{"formula": "Ba3Sr", "sg": "P-6m2", "case": "Lu substituting for Ba (next to 12 Ba), 1 in 27", "xc": "HSE06", "substitution energy [eV]": 1.06}